First-principles data

When a neutral N vacancy (next to 1 Ge and 2 Si) in tetragonal GeN8Si5 (I-4, no. 82) (28-atom cell) is calculated with RPBE, the net spin magnetisation per cell is 0.999 μ_B and the maximum local spin moment is 0.160 μ_B.

When orthorhombic HfO8Si2Sn (Fmm2, no. 42) is calculated with DFT (PBE) (remark: doubtful), the hole eff. mass (directional harmonic avg.) is 2.255 mₑ.

We ran DFT (PBE) on Ga substituting for Zn (site 1 of 3) in MgZnO2 (Pm) (1 in 6) and found that its calculated largest eigenvalue gap in the neighborhood of the Fermi level is 1.737 eV and its calculated gap between the highest occupied and lowest unoccupied levels is 0.000 eV. Measurements on Mg0.5Zn0.5O (alloy) find a band gap of 4.5 eV (film, metastable solid solution).

When monoclinic RuSSb (P2_1/c, no. 14) is calculated with PET-OMAD-S (machine-learned potential), the mean atomic volume is 18.1 Å³ per atom.

When tetragonal Cu2Ge2Sr (100) (I4/mmm, no. 139) (8.4 Å film) is calculated with optB88-vdW, the work function Φ is 4.06 eV.

We ran PBE+D3(BJ) on a sheet of CuTe2Cl (P21/c) (2 layers) and found that its CBM depth below vacuum is 4.43 eV.

We ran DFT-LDA on a Sb-for-Sn substitution (site 6 of 6) in monoclinic Ge5Sn3 (Pm, no. 6) (16.7% Sb) and found that its electronic density of states near the Fermi level (within about 0.4 eV) is 0.260 states/eV per atom.

When an As-for-Si substitution (next to 5 Si and 5 Ti) in orthorhombic HfSi8Ti3 (C222, no. 21) (1 in 24) is calculated with DFT (PBEsol), the substitution energy is -0.03 eV.

When monoclinic In3S3Sb3SeTe5 (Cm, no. 8) is calculated with MACE-MPA-0+D3(BJ) (machine-learned potential), the bulk modulus B_0 is 31 GPa.

We ran r2SCAN meta-GGA on an Ag-for-Li substitution (site 1 of 2) in hexagonal AlCuLi6 (P-6m2, no. 187) (5.56% Ag) and found that its mean dopant-site bond length (CN = 12) is 2.787 Å and its relative change in mean atomic volume is -1.542 %.

When wurtzite MgTe is calculated with PBE+D3(BJ), the calculated lowest direct bandgap is 2.487 eV. When it is measured, the band gap is 3.49 eV (β, wurtzite, direct).

When trigonal MoW2 (10-10) (P-3m1, no. 164) (7.7 Å film) is calculated with PET-OMAD-S (machine-learned potential), the surface formation energy is 3.67 J/m2.

We ran DFT (PBEsol) on rhombohedral GaInMgO4 (11-20) (R3m, no. 160) (6.7 Å film) and found that its ionization potential is 6.13 eV.

We ran DFT (PBEsol) on an O-for-N substitution (next to 3 Al and 1 Sc) in monoclinic Al2GaN4Sc (Pm, no. 6) (under +3% of biaxial strain in the (010) plane ({11-20} on the underlying hexagonal axes), 1 in 16) and found that its substitution energy is -0.83 eV.

When orthorhombic AlB2MnV (Amm2, no. 38) is calculated with DFT (PBEsol), the electronic density of states near the Fermi level (within about 0.2 eV) is 0.595 states/eV per atom.

When rhombohedral Sb2Te3 (R-3m, no. 166) is calculated with PBEsol+D3(BJ), the formation energy from the elements is -0.11 eV/atom. In experiments on Sb2Te3 (R-3m), the formation enthalpy is -56.5 kJ/mol (rhombohedral, 298 K).